{"formula": "SrHfZn₄", "sg": "No. 191", "xc": "DFT (r2SCAN)", "total DOS at the Fermi energy calculated with SOC [per eV per atom]": 0.37}
{"formula": "La₅Pt₃", "sg": "No. 193", "xc": "DFT (r2SCAN)", "bare conduction-electron plasma energy Ep [eV]": 2.44, "minimum Drude plasma frequency over polarization directions [eV]": 2.36, "lowest plasmon frequency [eV]": 11.24, "plasmonic FOM (−Re ε/Im ε) at 633 nm": 0.83, "total solar absorptance of an opaque surface [%]": 35, "daylight transmission at 10 nm thickness [%]": 35}
{"formula": "NaLu(SeO₄)₂", "sg": "No. 12", "xc": "DFT (r2SCAN)", "oxygen 2p occupation number per atom": 4.9, "centre of gravity of the occupied O 2p states with respect to the top of the valence band [eV]": -2.23}
{"formula": "La₆Mg₂₃", "sg": "No. 225", "xc": "DFT (r2SCAN)", "EFG Vzz (La) [×10²¹ V/m²]": 10.1, "(Vxx − Vyy)/Vzz at the La site": 0.00, "La quadrupolar coupling magnitude [MHz]": 50.1, "La NQR frequency ν_NQR (highest line) [MHz]": 10.7}
{"formula": "KZr₂(PO₄)₃", "sg": "No. 167", "xc": "DFT (r2SCAN)", "electronic band gap at the r2SCAN level without SOC [eV]": 5.09}
{"formula": "VRuIr2", "sg": "Ama2", "xc": "DFT (r2SCAN)", "Ru quadrupolar coupling magnitude [MHz]": 28.7, "Ru NQR frequency ν_NQR (highest line) [MHz]": 8.23}
{"formula": "ScHTe", "sg": "P-6m2", "xc": "DFT (r2SCAN)", "formation energy from the elements [eV atom⁻¹]": -1.05}
{"formula": "Ba₂Rh₂Ga₃", "sg": "No. 14", "xc": "DFT (r2SCAN)", "maximum ρλ over the transport axes [×10⁻¹⁶ Ω m²]": 34.6}
{"formula": "NaLi₂TlCl₆", "sg": "No. 146", "xc": "DFT (r2SCAN)", "formation energy from the elements [eV atom⁻¹]": -1.59}
{"formula": "NiIrGa₂", "sg": "No. 123", "xc": "DFT (r2SCAN)", "volume per atom [A^3/atom]": 12.9}
{"formula": "KBe2ScF8", "sg": "C2/m", "xc": "DFT (r2SCAN)", "E(VB) − E(VB−1) [eV]": 0.00}
{"formula": "Cs2MgU2S6", "sg": "C2/m", "xc": "r2SCAN+rVV10", "EFG Vzz (Cs) [×10²¹ V/m²]": -14.5, "(Vxx − Vyy)/Vzz at the Cs site": 0.04, "Cs quadrupolar coupling magnitude [MHz]": 1.20, "Cs NQR frequency ν_NQR (highest line) [MHz]": 0.257, "EFG Vzz (Mg) [×10²¹ V/m²]": -0.36, "(Vxx − Vyy)/Vzz at the Mg site": 0.64}